MgHgS2 (Cm) by r²SCAN (remark: without LO-TO splitting) => highest Γ-point phonon frequency 348 cm^-1